Calculated properties

compound  space group  functional  density [g/cm³]  mean distance to the nearest neighbour [Å]
monoclinic ordered MgS0.25Se0.5Te0.25  C2  HSE06  3.196  2.541